Computed values

Task: estimate the r2SCAN result for the (010) surface of Sc3Ga5O12 [Cm].
Answer: γ_surf 1.71 J/m2

Q: What does r2SCAN give for Mn2Fe5Al(12-38) [R-3m, No. 166]?
A: The γ_surf is 2.10 J/m2.

Task: estimate the r2SCAN+rVV10 result for Sr8Sb5I [I-4, No. 82].
Answer: cell volume per atom 35.6 Å³/atom

Task: estimate the r2SCAN result for ThFeAl4 [Pmma, No. 51].
Answer: mean E_vac for a set of vacancies 1.50 eV